When MgZnO2 (Pmc21) with Mo on 3.12% of the Zn sites (6.6×10²⁰ cm⁻³) (ordered alloy, periodic array of neutral dopants, at the undoped r2SCAN lattice, site symmetry 1, no spin-orbit coupling) is calculated with LAK on r2SCAN geometries (remark: not checked against measurements; another form is close in energy, and other methods may prefer it), the centroid of the minority-spin Mo d resonance in the conduction band, measured from the valence band maximum is 4.86 eV, the bottom of the Mo d level in the conduction band in the minority-spin channel, referenced to the valence band maximum is 4.44 eV, the top of the minority-spin Mo d level in the conduction band above the valence band edge is 5.79 eV, the occupancy of the minority-spin Mo d level in the conduction band is 0.0 % and the localisation on Mo of the minority-spin Mo d level resonant in the conduction band is 62 %.